We ran transition-state theory on HSE06-D3(BJ)//r²SCAN+rVV10 on the reaction [C6H6N]* + Ru(tmm)(CO)3 → [C6H6N]Ru(tmm)(CO)2* + CO (Ru(tmm)(CO)3 = tricarbonyl(trimethylenemethane)ruthenium) at a full inhibitor layer of aniline (bound by aniline → C6H6N* + H*; 1.7 per nm²), less one molecule per cell, on bare a-HfO₂ (1.19 nm² cell, gas at 10 Pa) (remark: not checked against measurements; an unconfirmed saddle; one patch of a glass that a learned potential made; the reference layer relaxed to a lower form; with estimated vibrations) and found that its log10 of the net rate per site in s⁻¹, ignoring competing reactions (150 °C) is -7.9, its log10 of the net rate per site in s⁻¹, ignoring competing reactions (250 °C) is -6.4 and its log10 of the net rate per site in s⁻¹, ignoring competing reactions (350 °C) is -5.5. When the reaction [CH3O3S]* + MoCl5 → Cl* + [CH3O3S]MoCl4* at a full inhibitor layer of methanesulfonic acid (bound by MeSO3H → CH3SO3* + ½ H2; 5.6 per nm²), less one molecule per cell, on bare (100) face of TiN (1.78 nm² cell, gas at 10 Pa) is calculated with transition-state theory on r²SCAN+rVV10 (remark: not checked against measurements; each molecule is taken to wait as the bound ion; from a constrained structure, not a true saddle; the adsorbed precursor is ionized, so this holds only at about one per cell; the final products' energy is unknown; with estimated vibrations), the log10 of the net rate per site in s⁻¹, ignoring competing reactions (250 °C) is -29.1, the log10 of the net rate per site in s⁻¹, ignoring competing reactions (400 °C) is -21.9 and the log10 of the net rate per site in s⁻¹, ignoring competing reactions (550 °C) is -18.3. When the reaction RuO4 → RuO3* + O* on W(110)-(2×1)-O (0.5 ML, threefold hollow sites) (1.13 nm² cell, gas at 10 Pa) is calculated with transition-state theory on optB88-vdW//r²SCAN+rVV10 (remark: r2SCAN+rVV10 missed its lab check on sticking probabilities; a bond of the adsorbed molecule is much longer than in the gas; a higher saddle may lie on the way; a lower path may exist; includes a rearrangement of the surface; other bonds change too; the product can fall back, so it assumes a further step that takes 1 s), the log10 of the net rate per site in s⁻¹, ignoring competing reactions (150 °C) is -0.5, the log10 of the net rate per site in s⁻¹, ignoring competing reactions (250 °C) is -0.4, the log10 of the net rate per site in s⁻¹, ignoring competing reactions (350 °C) is -0.3 and the log10 of the net rate per site in s⁻¹, ignoring competing reactions (450 °C) is -0.2. When the reaction Ru(EtCp)* + H2 → RuH* + EtCpH on methylated amorphous SiO2 (a model of SiOCH), with 2.8 Si-CH3 and 1.4 OH per nm², carrying the product of O-H* + Ru(EtCp)(NC4H4) → O-Ru(EtCp)* + pyrrole (1.45 nm² cell, gas at 10 Pa) is calculated with transition-state theory on HSE06-D3(BJ)//r²SCAN+rVV10 (remark: not checked against measurements; from a constrained structure, not a true saddle; one patch of a glass that a learned potential made; the adsorbed and transition states count from slightly different forms of the surface; the reference surface relaxed to a lower form; the slab may have a lower form; with estimated vibrations), the log10 of the net rate per site in s⁻¹, ignoring competing reactions (150 °C) is -27.8, the log10 of the net rate per site in s⁻¹, ignoring competing reactions (250 °C) is -20.8, the log10 of the net rate per site in s⁻¹, ignoring competing reactions (350 °C) is -16.2 and the log10 of the net rate per site in s⁻¹, ignoring competing reactions (450 °C) is -12.8. We ran transition-state theory on rev-vdW-DF2//r²SCAN+rVV10 on the reaction [C4H9S]* + TiI4 → I* + [C4H9S]TiI3 at a full inhibitor layer of butanethiol (bound by BuSH → C4H9S* + ½ H2; 6.1 per nm²) on bare Cu(111) slab (1.48 nm² cell, gas at 10 Pa) (remark: not checked against measurements; a higher saddle may lie on the way; an inhibitor lifts off the surface, over an unknown barrier; from a constrained structure, not a true saddle; includes a rearrangement of the surface; the separated products may be too high; the top may be a constrained point on the way into the layer; with estimated vibrations) and found that its log10 of the net rate per site in s⁻¹, ignoring competing reactions (250 °C) is -17.9, its log10 of the net rate per site in s⁻¹, ignoring competing reactions (400 °C) is -14.1 and its log10 of the net rate per site in s⁻¹, ignoring competing reactions (550 °C) is -11.6.